{"formula": "CrSbO4", "sg": "P21/c", "xc": "r2SCAN+U shifted to the HSE06 gap", "energy at which direct absorption first reaches 1 per micrometre [eV]": 4.21, "calculated E_onset − Eg [eV]": 0.54, "energy at which direct absorption first reaches 10 per micrometre [eV]": 5.02, "coefficient of direct absorption for 589 nm light [per μm]": 0.00, "ideal solar conversion efficiency of a 0.5 micron thick PV cell without phonon-assisted absorption [%]": 0.0}
{"formula": "K2Ni3Se4", "sg": "#69", "xc": "r2SCAN", "electron effective mass along a [mₑ]": 0.66, "effective electron mass in the c direction [mₑ]": 0.90, "b-axis electron effective mass [mₑ]": 1.7}